Simulation summary

## Fe<sub>2</sub>InGe (No. 225)
LDA results
remark: not the ground state; doubtful
volume: 12.7 Å³/atom

## Ga3AlP4 (R3m)
SG4 results
volume: 20.1 Å³/atom

## SnGe<sub>5</sub>C<sub>2</sub> (No. 35), at 8 GPa
LDA results
volume: 16.0 Å³/atom

## WZrMo<sub>2</sub>S<sub>8</sub> (No. 187)
r²SCAN+D3(BJ) results
volume: 18.9 Å³/atom

## In<sub>2</sub>PbBi<sub>2</sub> (No. 12)
HSE06 results
volume: 30.0 Å³/atom

## Mg<sub>6</sub>ZrO<sub>8</sub> (No. 225)
PET-OMAD-S+D3(BJ) (machine-learned potential) results
volume: 10.3 Å³/atom

## NiAs-type ScTe (P63/mmc), +1% biaxial strain in the (11-20) plane
r²SCAN results
volume: 25.9 Å³/atom

## ZrTiPdPtSi<sub>2</sub> (No. 24)
r²SCAN results
volume: 17.8 Å³/atom